{"compound": "Al2GaInN4", "space_group": "No. 156", "method": "DFT (PBE)", "lattice parameter a [Å]": 3.250, "length of lattice vector c [Å]": 10.67, "theoretical density [g/cm³]": 5.010, "⟨dNN⟩ [Å]": 1.943, "minimum distance from Al to its nearest neighbors [Å]": 1.880, "maximum first-shell Al–neighbour separation r_max [Å]": 1.960}